DFT results

polar orthorhombic (Pca21) ZrO2 with La on 3.12% of the cation sites and H on 1.56% of the anion sites, stress-free, one quasi-random Zr31LaO63H cell, single domain, axis 1 the long one and 3 along the polarization as counted from fluorite | HSE06 (remark: not checked against measurements) | C11 335 GPa | C22 392 GPa | C33 384 GPa | C23 129 GPa | C13 97 GPa | C12 130 GPa